Simulation summary

[HSE06] Ga2 Hf1 Zn1 [P4/mmm]: E_f = -0.43 eV per atom
[r²SCAN] W5Cu [C2/m]: E_f = 0.42 eV per atom
[r²SCAN] ordered Pd₂Al₁.₅Ga₁.₅ [P2/c]: E_f = -0.68 eV per atom
[OFR2] Co2 Ir1 Ru3 W2 [Pmm2] (remark: doubtful: it includes the strain energy of another functional's geometry): E_f = -0.07 eV per atom
[TM] Sr2ZrPbO6 [Pmna]: E_f = -2.64 eV per atom
[HSE06] Cl4 Cs2 I2 Te1 [I4/m]: E_f = -1.22 eV per atom
[WC] Cu2 La1 Ni1 [R3m] (remark: doubtful: it includes the strain energy of another functional's geometry): E_f = -0.19 eV per atom
[LDA] CI4 [Fdd2] (remark: doubtful: it includes the strain energy of another functional's geometry): E_f = 0.20 eV per atom
[LDA] Hf1 S4 W1 [C2/m]: E_f = -1.33 eV per atom
[HSE06] Ag1 Al3 Ni1 Pt1 Zr3 [P6̄]: E_f = -0.73 eV per atom
[HSE06] Cr1 Hg1 Te4 [P2/m] (remark: doubtful: it includes the strain energy of another functional's geometry): E_f = -0.16 eV per atom
[HSE06] C4 Hf2 Si1 Ti1 [P3m1], P3m1 order with 30% unlike pairs: E_f = -0.24 eV per atom
[BEEF-vdW] As2 Sb1 Sn1 [R3m]: E_f = 0.06 eV per atom
[r²SCAN] La5Pb2O12 [C2/m]: E_f = -2.73 eV per atom
[PET-OMat-S (machine-learned potential)] Cu4 Ni1 [I4/mmm]: E_f = 0.01 eV per atom
[vdW-DF] InB4N2P3 [R3m] (remark: doubtful: it includes the strain energy of another functional's geometry): E_f = -0.19 eV per atom
[PET-OMat-S (machine-learned potential)] Au1 Ga1 S2 [P4₂/m]: E_f = -0.47 eV per atom
[PBEsol] Ge3 Pb1 [P3m1]: E_f = 0.15 eV per atom
[RPA@r2SCAN] O2 Y1 [P4₂/mnm]: E_f = -2.74 eV per atom
[PBEsol] As1 B1 In2 P2 [I4̄m2]: E_f = 0.10 eV per atom
[mBEEF] Ag3 Ca4 Rh1 [R3̄m]: E_f = -0.35 eV per atom
[PBEsol] Cs2Cu2ZrTe4 [P1]: E_f = -0.63 eV per atom
[MS2] S5 Zr1 [Cmcm] (remark: doubtful: it includes the strain energy of another functional's geometry): E_f = -0.72 eV per atom
[HSE06] Au1 Eu1 F1 Te1 [P4/nmm]: E_f = -1.94 eV per atom